With GGA-PBE, we obtain for NiFeMn2P2 (No. 26) a ΔH_f of -0.6 eV/atom.
With EAM (force field), we obtain for AlCo2Ti (No. 123) (uniaxially strained by -4.5% along [001]) (remark: doubtful: it relaxed to a cell whose proportions differ from the given one's by over 8%) a strain-induced change in total energy of 5.885 meV/atom and a stress along the uniaxial loading direction (positive for tension) of -3.407 GPa.
With RPBE, we obtain for layered Li2MnO3 (C2/m) (-1.5% uniaxial strain along [100]) (remark: not the ground state) a magnetic moment of 0.5 μB/atom.
Calculations on TiMg2SiO6 (No. 8) with MACE-MPA-0+D3(BJ) (machine-learned potential) yield an atomic volume of 10 Å³ per atom.